Calculated properties

Q: What does PBEsol ΔSCF on r2SCAN+rVV10 geometries give for a surface O atom (bonded to 2 Hf, and to Al of the adsorbate; 0.2 Å below the adsorbate-free surface's top heavy atom) beside the adsorbed product of the step O-H* + AlMe2Cl → O-AlMeCl* + CH4 on OH-terminated m-HfO<sub>2</sub>(001) (7.6 bridging OH nm⁻²) (surface coverage 0.95 nm⁻²) (remark: its lab check passed, but had no case like this; the product may have lower forms)?
A: The BE(O 1s) relative to E<sub>vac</sub> of the surface prior to adsorption (single-line experimental calibration) is 535.78 eV and the O 1s binding energy shift relative to the substrate peak is 0.38 eV.

Q: What does HSE06 ΔSCF on r2SCAN+rVV10 geometries give for an O atom (in a molecule with no bond to the surface; bonded to H and C; donating an H bond to O) of intact adsorbed tBuCOOH on hydroxylated α-Al<sub>2</sub>O<sub>3</sub>(0001) surface with 15.3 bridging OH groups per nm² (surface coverage 0.73 nm⁻²)?
A: The BE(O 1s) relative to E<sub>vac</sub> of the surface prior to adsorption (single-line experimental calibration) is 537.35 eV and the O 1s binding energy shift relative to the substrate peak is 3.19 eV.

Task: estimate the r2SCAN ΔSCF on r2SCAN+rVV10 geometries result for a surface O atom (bonded to Si, and to B of the adsorbate; 0.5 Å below the adsorbate-free surface's top heavy atom; one of 2 alike) beside the adsorbed product of the step O-H* + O-B(OH)2* → (O)2B(OH)* + H2O (earlier: BCl3 binds at O-H and loses Cl as HCl, then H2O replaces the grafted group's Cl with OH, releasing HCl (twice)) on OH-terminated amorphous SiO<sub>2</sub> (4.1 OH nm⁻²) (surface coverage 0.69 nm⁻²) (remark: its lab check passed, but had no case like this; one small patch, and a learned potential made the glass; the surface is metastable, as it has a lower form; the product may have lower forms).
Answer: BE(O 1s) relative to E<sub>vac</sub> of the surface prior to adsorption (single-line experimental calibration) 538.58 eV, O 1s binding energy shift relative to the substrate peak 0.37 eV, initial-state component of the O 1s binding energy shift with respect to the substrate line 0.00 eV and ΔBE_final(O 1s) vs. substrate peak 0.37 eV

Task: estimate the PBEsol ΔSCF on r2SCAN+rVV10 geometries result for a surface O atom (bonded to H and Zr, and to Hf of the adsorbate; 0.9 Å above the adsorbate-free surface's top heavy atom) beside intact adsorbed Hf(OMe)4 on OH-terminated m-ZrO<sub>2</sub>(-111) (4.5 bridging OH nm⁻²) (surface coverage 0.75 nm⁻²) (remark: its lab check passed, but had no case like this; a bond of the surface opens).
Answer: BE(O 1s) relative to E<sub>vac</sub> of the surface prior to adsorption (single-line experimental calibration) 536.33 eV and O 1s binding energy shift relative to the substrate peak 1.50 eV

Q: What does HSE06 ΔSCF on r2SCAN+rVV10 geometries give for a surface O atom (bonded to Ti, and to Ti of the adsorbate; 0.1 Å above the adsorbate-free surface's top heavy atom; one of 2 alike) beside the adsorbed product of the step O-H* + O-Ti(C5H5)(NMe2)2* → (O)2Ti(C5H5)(NMe2)* + HNMe2 (earlier: TiCp(NMe2)3 binds at O-H and loses NMe2 as HNMe2) on (001)-oriented anatase TiO<sub>2</sub> after surface hydroxylation (4.7 × 10¹⁴ terminal OH groups/cm²) (surface coverage 0.78 nm⁻²) (remark: its lab check passed, but had no case like this; the real surface's full reconstruction is left out; the product may have lower forms)?
A: The BE(O 1s) relative to E<sub>vac</sub> of the surface prior to adsorption (single-line experimental calibration) is 535.50 eV and the O 1s binding energy shift relative to the substrate peak is -0.26 eV.